Calculated properties

According to RPBE, the Ru monomer at an A step (square microfacet) on Hf(0001) (remark: the same calculation in r2SCAN+rVV10 missed its lab check on barriers; the program warned about an electronic state; the slab's magnetism may be an artefact) has an interlayer hopping barrier E_a, upper step edge → lower terrace of 0.714 eV and a Schwoebel barrier for hopping over the step edge (descent saddle less terrace saddle) of 0.222 eV. According to PBEsol, a single Cu adatom at a B step (with a triangular microfacet), with Sb in every second site of its edge, of Cu(111) (remark: the same calculation in r2SCAN+rVV10 missed its lab check on barriers; the adatom is metastable, as it's lower once it enters or rearranges the surface; it may sink or react before it hops; the added element's arrangement is assumed) has an interlayer hopping barrier E_a, upper step edge → lower terrace of 0.946 eV and a Schwoebel barrier for hopping over the step edge (descent saddle less terrace saddle) of 0.861 eV.